Within r²SCAN+rVV10, LiBaPu2Br8 (P2/m) is found to have a magnitude of the Pu spin magnetic moment with spin-orbit coupling of 5.04 Bohr magnetons and a total spin magnetic moment with spin-orbit coupling of 10.73 μB per formula unit.
PtV<sub>2</sub>TiN (P4/mmm) was studied in DFT (r2SCAN), where its magnitude of the V spin magnetic moment with spin-orbit coupling equals 1.08 Bohr magnetons.
Pu<sub>2</sub>NpBa<sub>3</sub>O<sub>9</sub> (P-3m1) was studied in r²SCAN+U, where its magnitude of the Np spin magnetic moment with spin-orbit coupling equals 2.43 Bohr magnetons and its magnitude of the Pu spin magnetic moment with spin-orbit coupling equals 3.36 Bohr magnetons.
CsPtP<sub>2</sub>O<sub>8</sub> (R-3) was studied in DFT (r2SCAN), where its magnitude of the Pt spin magnetic moment with spin-orbit coupling equals 0.15 Bohr magnetons and its total spin magnetic moment with spin-orbit coupling equals 0.64 μB per formula unit.
Within DFT (r2SCAN), In<sub>3</sub>Au<sub>2</sub>Ti<sub>3</sub> (P-62m) is found to have a magnitude of the Ti spin magnetic moment with spin-orbit coupling of 0.77 Bohr magnetons and a total spin magnetic moment with spin-orbit coupling of 0.89 μB per formula unit.
Within r²SCAN+rVV10, PaTl2Po3 (C2/m) is found to have a magnitude of the Pa spin magnetic moment with spin-orbit coupling of 0.92 Bohr magnetons and a total spin magnetic moment with spin-orbit coupling of 0.94 μB per formula unit.
NpHgSrI<sub>6</sub> (P312) was studied in r²SCAN+rVV10, where its magnitude of the Np spin magnetic moment with spin-orbit coupling equals 3.11 Bohr magnetons.
Within DFT (r2SCAN), Li2NpS3 (C2/m) is found to have a magnitude of the Np spin magnetic moment with spin-orbit coupling of 2.75 Bohr magnetons.
Rb2LiPa2Se6 (C2/m) was studied in r²SCAN+rVV10, where its magnitude of the Pa spin magnetic moment with spin-orbit coupling equals 0.41 Bohr magnetons and its total spin magnetic moment with spin-orbit coupling equals 0.89 μB per formula unit.
Ce2Th2Te7 (Cm) was studied in r²SCAN+rVV10, where its magnitude of the Ce spin magnetic moment with spin-orbit coupling equals 1.00 Bohr magnetons.
NpAc<sub>2</sub>K<sub>2</sub>S<sub>6</sub> (C2/m) was studied in r²SCAN+rVV10, where its magnitude of the Np spin magnetic moment with spin-orbit coupling equals 2.78 Bohr magnetons and its total spin magnetic moment with spin-orbit coupling equals 2.87 μB per formula unit.
NiMg<sub>2</sub>Tl<sub>3</sub>F<sub>9</sub> (P-3m1) was studied in r²SCAN+U, where its magnitude of the Ni spin magnetic moment with spin-orbit coupling equals 1.77 Bohr magnetons.
Within r²SCAN+rVV10, Na3AmI6 (C2) is found to have a magnitude of the Am spin magnetic moment with spin-orbit coupling of 5.85 Bohr magnetons.
Within DFT (r2SCAN), IrBa<sub>2</sub>RbO<sub>4</sub> (I4/mmm) is found to have a magnitude of the Ir spin magnetic moment with spin-orbit coupling of 0.80 Bohr magnetons.
CuSbBO<sub>5</sub> (C2/c) was studied in DFT (r2SCAN), where its magnitude of the Cu spin magnetic moment with spin-orbit coupling equals 0.65 Bohr magnetons.
Within DFT (r2SCAN), Sn<sub>4</sub>Cu<sub>2</sub>EuSr (Amm2) is found to have a magnitude of the Eu spin magnetic moment with spin-orbit coupling of 6.84 Bohr magnetons.